DFT results

## CuZnSeBr (Pmmn)
a calculation of effective masses (r2SCAN on HSE06+D3's structure, without spin-orbit coupling) results
average hole effective mass: 0.98 m0
electron density-of-states effective mass: 0.18 m0
minimum directional electron effective mass: 0.14 m0
heaviest principal electron mass: 0.23 m0
CB to CB+1 separation ΔE at the CBM k-point: 1.91 eV
m*_DOS,h: 3.79 m0

## LiCuS (Cmcm)
r2SCAN+D4 results
calculated density: 3.40 g/cm^3

## Be₂TiN₂ (P-3m1)
DFT (r2SCAN) results
cell volume per atom: 7.6 Å³ per atom

## Cs₂BiBr₅ (Pnma)
hybrid DFT (HSE06) results
theoretical smallest direct band-gap energy Eg,dir: 3.88 eV